{"compound": "AlF₃(s)", "space_group": "R-3c", "system": "etch reaction AlF3(s) + 2 C2H6(g) → AlF(C2H5)2(g) + 2 HF(g)", "method": "rev-vdW-DF2//r²SCAN+rVV10", "remark": "only r2SCAN+rVV10 has a lab check's verdict", "overall reaction energy per removed atom [eV]": 6.64}